Computed values

crystal  space group  case  method  adsorption energy of F by RPBE [eV]
Fe₇Ga (100)  I4/mmm, tetragonal  slab: large  RPBE  -0.913
W₂CuAl₅ (112)  P4/mmm, tetragonal  slab: large  RPBE  -1.48